- monoclinic ZrO<sub>2</sub>, nearest-neighbor Nb<sub>Zr</sub>–F<sub>i</sub> pair, charge -2, spin 1, about C1 symmetry, nucleus: Zr with 7 O at 2.08 to 2.25 Å, 3.51 Å from the atom with the most spin: PBEsol on HSE06 geometries (remark: hardly checked against measurements for such a metal; the isotropic part lacks core polarization) axial ⁹¹Zr hyperfine coupling b (A∥ = a + 2b) -0.31 MHz
- Sc-doped polar orthorhombic HfO<sub>2</sub> (Pca2₁) with Sc on 12.5% of cation sites and charge-compensating vacancies on 3.12% of O sites, (111) layer, +2% biaxial strain, one quasi-random Hf<sub>28</sub>Sc<sub>4</sub>O<sub>62</sub> structure, lowest polarization-inversion path found with no constraint on the path, 32 formula units: HSE06 on r2SCAN+rVV10 geometries (remark: not checked against measurements; the path passes a structure below both polar states) switching barrier 7.3 meV per formula unit
- the gas-phase protolysis Ru(Me-amd)2(CO)2 + H2O2 → Ru(Me-amd)(OOH)(CO)2 + HMe-amd, HMe-amd: N,N'-dimethylacetamidine, Me-amd: N,N'-dimethylacetamidinate: PW6B95-D3(BJ)//ωB97X-D3(BJ) (remark: the same calculation in ωB97M-V missed its lab check on activation energies; the saddle lies below the separated products) activation enthalpy at 298 K (from separated reactants, singlet path) 26.0 kJ/mol
- (Mg, Ge)-codoped w-GaN with Mg on 25% and Ge on 25% of cation sites, unstressed, one Ga<sub>24</sub>Mg<sub>12</sub>Ge<sub>12</sub>N<sub>48</sub> SQS, uniform polarity inversion across the flat-layer hexagonal state: HSE06 on r2SCAN+rVV10 geometries computed band gap (at the transition state) 1.95 eV
- α-cristobalite SiO<sub>2</sub>(101) slab with 4.9 single Si–OH groups per square nanometer of surface, reaction O-Ti(OEt)3* + H → O-Ti(OEt)2* + EtOH (ligand's removal by a hydrogen atom; following O-H* + Ti(OEt)4 → O-Ti(OEt)3* + EtOH; the grafted Ti is bonded to one O of the surface), simulation cell of area 1.63 nm²: HSE06-D3(BJ)//r2SCAN+rVV10 with a ωB97M-V cluster correction (remark: not checked against measurements) activation barrier (from the adsorbed state) 0.23 eV, transition-state energy (relative to the separated reactants) 0.30 eV, reverse barrier (from the adsorbed products) 1.76 eV, overall barrier (largest rise from any state to a later one, desorption included) 0.71 eV
- layered Ruddlesden-Popper perovskite Ba<sub>4</sub>Ti<sub>3</sub>O<sub>10</sub>, (001) film, -2% biaxial strain, Fmm2, axes of the ideal Ruddlesden-Popper cell with a ≤ b: DFT (PBEsol) (remark: the same calculation in PBEsol on the r2SCAN+rVV10 structure missed its lab check) optical permittivity along a 6.07, optical permittivity along b 6.07, optical permittivity along c 5.70
- bare Ag(111), ordered monolayer of the alkyne C8H6 (R-C≡CH → RCC* + ½ H2, R = phenyl), 4.63 molecules per nm², 2 per cell: optB88-vdW on rev-vdW-DF2 geometries (remark: not checked against measurements) reaction energy per molecule (from the uncoated surface and the gas, negative if favourable) -0.57 eV
- SiO<sub>2</sub>/Si(001), O atom (bonded to 2 Si at 1.58 to 1.68 Å with an angle of 159°; 2.6 Å from the defect's centre; 0.6 Å into the amorphous SiO2 from the interface) at a regular Si-Si bond with added F (charge +1; 0.2 Å into the amorphous SiO2 from the interface) in a stack: HSE06 hybrid DFT (remark: one small model of the interface) intrinsic-atomic-orbital (IAO) charge of O (ground state) -0.88 e
- amorphous Ga2O3, Ga atom (neighbours O at 1.85, 1.88 and 1.88 Å; H at 1.66 Å; nearest metal Ga at 2.97 Å; 1.66 Å from the defect) at an O vacancy holding two H (charge 0; as two H on metals; the missing O was bonded to 3 Ga; nearest metals Ga at 1.8 Å, Ga at 1.9 Å, Ga at 2.0 Å, Ga at 2.8 Å and Ga at 3.2 Å): LAK ΔSCF on r2SCAN geometries (remark: not checked against measurements; a learned potential made the glass) core-level Ga 2p binding-energy shift (relative to its element's mean in the defect-free film) 0.10 eV
- Se vacancy plus one F atom near the interface of amorphous HfO<sub>2</sub> on monolayer WSe<sub>2</sub>, 1L-WSe<sub>2</sub> side of interface 1, defect-interface separation 1.6 Å: HSE06+D3(BJ) (remark: one site in one model; includes a wider rearrangement of the stack; its depth differs with its charge; this method missed its lab check) transition level above valence band of monolayer WSe2 (-2/-3) 1.75 eV
- lone N atom on free-standing graphene with a 90°-rotated C-C bond (Stone-Wales defect): r2SCAN+rVV10 (remark: barely checked against measurements) binding energy (at its deepest site, against the free atom, positive if bound) 3.52 eV
- the reaction SiI* + H* → HI* + Si* on Si-terminated TaSi2(10-12) precovered with 7.9 Si per nm², 1.53 nm² cell: harmonic transition-state theory on rev-vdW-DF2 (remark: this method missed its lab check on clean surfaces' barriers; the surface itself rearranges) log10 of the forward rate constant in s⁻¹ (200 °C, per site at unit coverages) 3.4, log10 of the forward rate constant in s⁻¹ (300 °C, per site at unit coverages) 5.2, log10 of the forward rate constant in s⁻¹ (400 °C, per site at unit coverages) 6.5
- amorphous InGaZnO4 with 6.9 OH per nm², band of the bend of OH bonded to Ga and In (the higher in wavenumber of 2 such; one mode per cell) at the reacting site after the step O-H* + TiCl4 → O-TiCl3* + HCl, 1.2 nm² cell: DFT (PBEsol) (remark: not checked against measurements; one small patch, and a learned potential made the glass; the product may have lower forms; rough, from few k-points) infrared intensity (per cell, summed over both in-plane directions) 110 km/mol
- indiffusion of atomic fluorine at the silicon/titanium-terminated TiSi(210) surface, axes b < c < a, the most weakly bound atom of an adsorbed layer of 10.3 F atoms/nm² (10 per cell), with the others left on the surface, from its most stable site on the surface to that up to 2.15 Å deep: BEEF-vdW + harmonic transition-state theory on rescaled rev-vdW-DF2 geometries and vibrations (remark: not checked against measurements; metastable, as a structure with a displaced host atom lies lower) log10 of the rate constant in s⁻¹ (200 °C) -13.5, log10 of the rate constant in s⁻¹ (300 °C) -9.0, log10 of the rate constant in s⁻¹ (400 °C) -5.8
- rock-salt PbSe, point defect Ta<sub>Pb</sub>: HSE06 hybrid DFT distance from the Ta atom to its nearest neighbour, Se (charge +3) 2.57 Å, displacement of the Ta atom from the lattice site (charge +3) 0.01 Å
- TiN(111) with a full NH adlayer extending the nitrogen sublattice, Ru atom (bonded to 4 O) of intact adsorbed RuO4, at a coverage of 1.08/nm²: r2SCAN+rVV10 (remark: an idealized termination; a bond of the surface opens) shortest bond length Ru-O 1.68 Å, longest bond length Ru-O 1.87 Å, height above the adsorbate-free surface's top heavy atom 3.5 Å
- reactant adduct of the vapor-phase abstraction step Al(C<sub>2</sub>H<sub>5</sub>)<sub>3</sub> + H → Al(CH<sub>3</sub>CH)(C<sub>2</sub>H<sub>5</sub>)<sub>2</sub> + H<sub>2</sub>, total electron spin 1/2: r2SCAN-D4//ωB97X-D3(BJ) (remark: not checked against measurements) enthalpy at 298 K relative to the separated reactants -91.9 kJ/mol
- an O vacancy with added NH near the interface of amorphous La2O3 on amorphous SiO2, 0.5 Å into the amorphous La2O3 from interface 1: HSE06 hybrid DFT (remark: one site in one model; the passivant doesn't stay bonded at the defect; its depth differs with its charge) net spin moment (charge state +6) 0.00 μB
- rutile TiO2 (P42/mnm), Tc on Ti's site, net spin 0 μB at charge +3 and 1 μB at charge +2: DD-r2SCAN (remark: depends on the cell's size) mass-weighted displacement ΔQ between the charge states (+3/+2) 1.39 amu^½ Å, largest displacement of an atom between the charge states (+3/+2) 0.09 Å
- clean Si(001)-2×1, with its top layer of P, neutral Bi atom on Si's site, 2.36 nm² cell: rev-vdW-DF2//r2SCAN+rVV10 (remark: r2SCAN+rVV10 missed its lab check; includes a rearrangement of the surface) segregation energy from the ninth atomic layer to the third atomic layer (under a dimer row) (negative if favourable) 0.33 eV
- bare monoclinic-phase HfO<sub>2</sub> (-111) substrate, intact adsorbed SiH4, at a coverage of 0.76/nm²: r2SCAN on r2SCAN+rVV10 geometries (remark: at best metastable, as a reacted form is lower) shift of the vacuum level by the adsorbate (relative to the adsorbate-free surface) 0.29 eV
- the transition state of the gas-phase ligand exchange WH3Br2 + SiH4 → WH4Br + SiH3Br, doublet path: ωB97X-D3(BJ) net spin population on the first reactant's atoms 0.78
- gaseous CoCp(C2Me2), name: (2-butyne)(cyclopentadienyl)cobalt: binary-encounter-Bethe (BEB) theory on G0W0 levels//ωB97X-D3(BJ) (remark: not checked against measurements; a ground state's spin is unsure) peak total electron-impact ionization cross section 26.8 Å², electron energy at the peak of the ionization cross section 78 eV
- interstitial H near the HfO<sub>2</sub>/Ge(001) interface, 3.9 Å into the Ge from interface 1, the upper (001) face of Ge against HfO2, bonded to 1 Ge at charge +1, bonded to 1 Ge at charge -1, Fermi level at the VBM of Ge, against H2 molecules: r2SCAN meta-GGA (remark: one site in one model; not checked against measurements) formation energy (charge 0) 1.40 eV